Simulation summary

compound, symmetry, functional, μ_0M_s [T], spin polarization at the Fermi level [%]
monoclinic InCu2K3F9, C2/m, r2SCAN meta-GGA, 0.054, -100